Computed values

Co3Cu4 (I4/mmm) | r2SCAN | formation energy from the elements 0.05 eV per atom
Ag2MnTeO6 (Imma) | r²SCAN+U+rVV10 | formation energy from the elements -1.06 eV per atom
TiFe2Ni8Ga4Ge (110) surface (P4/mmm) | r2SCAN (remark: on the TiNi4Ga2Ge side of (110), with the saddle 0.35 eV below the gas) | dissociative adsorption barrier of gas-phase NH3 (r2SCAN) 0.00 eV
LiCaAlN2 (P21/c) | HSE06 | calculated electronic band gap 3.40 eV
PdGe4O4 (111) surface (F-43m) | r²SCAN+rVV10 | surface energy σ 0.31 J m⁻²
MgBeSc2O5 (Pbam) | r2SCAN | formation energy from the elements -3.41 eV per atom
Ba2Nb2O7 (Imma) | r²SCAN+rVV10 | total magnetic moment per atom 0.00 Bohr magnetons per atom
LiNi2H3 (I4/mmm) | r2SCAN | formation energy from the elements -0.14 eV per atom
Pb3Pt2Sn5O20 (Cmmm) | HSEsol | formation energy from the elements -1.24 eV per atom
BaMo2O5 (P2/m) | r2SCAN | formation energy from the elements -2.44 eV per atom
Ni3Ru2Al6 (001) surface (I4/mmm), non-spin-polarized | r2SCAN | surface energy σ 1.47 J m⁻²
Ta2TcB2 (Cmmm) | r2SCAN | atomic volume 11.8 A^3/atom
Mg3Ga2Te4O18 (01-11) surface (P321) | r2SCAN (remark: may be polar) | surface energy σ 1.26 J m⁻²
CaSb2O4 (P42/mbc) | a calculation of effective masses (r²SCAN on HSE06's structure, without spin-orbit coupling) | separation ΔE between the top valence band and the next lower band at the hole band edge 0.00 eV
NaPbIrI6 (0001) surface (P312) | r2SCAN | surface energy σ 0.01 J m⁻²
Na3CuMgMo3O12 (Ia-3), (100) surface | r2SCAN | surface energy σ 0.47 J m⁻²